Calculated properties

1. Ge(111):Cl, reaction GeCl2(g) + Cl* → GeCl3* (insertion in a surface bond) at a surface Ge atom, surface supercell of 1.25 nm²: transition-state theory on HSE06-D3(BJ)//r2SCAN+rVV10 with a ωB97M-V cluster correction (remark: not checked against measurements) base-10 logarithm of the per-site rate (s⁻¹, per free site) of barrier crossing from the gas at 1 Torr and 300 °C -7.4, base-10 logarithm of the per-site rate (s⁻¹, per free site) of barrier crossing from the gas at 1 Torr and 400 °C -6.1, base-10 logarithm of the per-site rate (s⁻¹, per free site) of barrier crossing from the gas at 1 Torr and 500 °C -5.2, base-10 logarithm of the rate constant (s⁻¹) at 300 °C, with the adsorbed state as the initial state 0.6, base-10 logarithm of the rate constant (s⁻¹) at 400 °C, with the adsorbed state as the initial state 2.2, base-10 logarithm of the rate constant (s⁻¹) at 500 °C, with the adsorbed state as the initial state 3.4
2. H-covered diamond (111) surface, reaction SiH3(g) + H* → SiH4(g) (abstraction by a radical) at a surface C atom, surface supercell of 0.88 nm²: transition-state theory on HSE06-D3(BJ)//r2SCAN+rVV10 with a ωB97M-V cluster correction (remark: r2SCAN+rVV10 missed its lab check on barriers) base-10 logarithm of the per-site rate (s⁻¹, per free site) of barrier crossing from the gas at 1 Torr and 700 °C 1.8, base-10 logarithm of the per-site rate (s⁻¹, per free site) of barrier crossing from the gas at 1 Torr and 900 °C 2.4, base-10 logarithm of the per-site rate (s⁻¹, per free site) of barrier crossing from the gas at 1 Torr and 1100 °C 2.8